First-principles data

Within r2SCAN, Ba2MgO6Sb in R-3m is found to have a formation energy of -2.40 eV per atom.
K2VO2(PO4) in P21/c was studied in r2SCAN, where its formation energy equals -2.51 eV per atom.
Within r2SCAN, CoRh4Al5 in P4/mmm is found to have a formation energy of -1.04 eV per atom.
Within r2SCAN+rVV10, RbRhNpS3 in P21/m is found to have a formation energy of -1.38 eV per atom.
Within r2SCAN, Cm4Zr3TiO14 in R-3m is found to have a formation energy of -3.61 eV per atom.
Within r2SCAN, SrCuGa4 in Cmcm is found to have a formation energy of -0.30 eV per atom.
Within r2SCAN, AgAl2 in P4/nmm is found to have a formation energy of -0.02 eV per atom.
Within r2SCAN, V3WZr2 in R-3m is found to have a formation energy of -0.01 eV per atom.
Pd2Pt7Sr3 in R-3m was studied in r2SCAN, where its formation energy equals -0.78 eV per atom.
Within r2SCAN+rVV10, Rb2SnBr5Cl in I4mm is found to have a formation energy of -1.47 eV per atom.
Within r2SCAN, TaMn in Pm-3m is found to have a formation energy of -0.13 eV per atom.
Sc6Pd2S in P21/c was studied in r2SCAN, where its formation energy equals -0.84 eV per atom.
Within r2SCAN+rVV10, Br6In2NaNp in R3 is found to have a formation energy of -1.38 eV per atom.
MnO6SiZn2 in P2_1 was studied in r2SCAN+U, where its formation energy equals -2.12 eV per atom.
Li14O14Rb2Sn3 in Immm was studied in r2SCAN, where its formation energy equals -2.00 eV per atom.
Within r2SCAN+U, K3MgO16Ti7 in P1 is found to have a formation energy of -3.11 eV per atom.
Within r2SCAN+rVV10, Am3Bi in P6_3/mmc is found to have a formation energy of -0.57 eV per atom.
Within r2SCAN, AlAuPt2 in P4/mmm is found to have a formation energy of -0.66 eV per atom.
CoMnO12P4 in C2/c was studied in r2SCAN+U, where its formation energy equals -2.33 eV per atom.
CMn3P in Cmcm was studied in r2SCAN, where its formation energy equals -0.31 eV per atom.
Within r2SCAN, CoFeP2Sr in I-4m2 is found to have a formation energy of -0.80 eV per atom.
Within r2SCAN+rVV10, Br12Ca7Te in R-3 is found to have a formation energy of -2.23 eV per atom.
Within r2SCAN+rVV10, Li2HgGa2Br6 in P-1 is found to have a formation energy of -1.00 eV per atom.
Within r2SCAN, CuScSe3Sn in Pnma is found to have a formation energy of -1.00 eV per atom.
Within r2SCAN, Al3GaPd2Sc2 in Cm is found to have a formation energy of -0.81 eV per atom.
K2MgU2Se6 in C2/m was studied in r2SCAN+rVV10, where its formation energy equals -1.54 eV per atom.
Sc2Rh in Fddd was studied in r2SCAN, where its formation energy equals -0.69 eV per atom.
Within r2SCAN, BClEuF4 in Pmn2_1 is found to have a formation energy of -3.29 eV per atom.
AlCuGa2Y in I-4m2 was studied in r2SCAN, where its formation energy equals -0.55 eV per atom.
CeRa2S4 in Pbam was studied in r2SCAN+rVV10, where its formation energy equals -2.21 eV per atom.
GaMg2Pd in P2_1/m was studied in r2SCAN, where its formation energy equals -0.47 eV per atom.
B2GaRh5 in Immm was studied in r2SCAN, where its formation energy equals -0.40 eV per atom.